formula; space group; functional; result
MnScInBr₆; P312; r2SCAN+U+rVV10; average volume per atom 31.9 A^3/atom
ZrPdGa; P6̄m2; r2SCAN meta-GGA; "volume-normalized absorption cross section of a small nanosphere in water (400–700 nm) 15 μm²/μm³; volume-normalized absorption cross section of a small nanosphere in water (700–1350 nm) 5.4 μm²/μm³"
Cs3UF8; P63mc; HSE06 hybrid DFT; size of the largest magnetic moment inside any uranium atomic sphere 0.86 Bohr magnetons
K₂ScU₃O₁₁; C2/c; r2SCAN+U; "occupation n_3p per K atom 6.0; occupied K 3p band center relative to the valence band maximum -12.78 eV; occupation n_3d per Sc atom 1.1; occupied Sc 3d band center relative to the valence band maximum -3.98 eV; occupation n_6d per U atom 1.6; occupied U 6d band center relative to the valence band maximum -4.55 eV"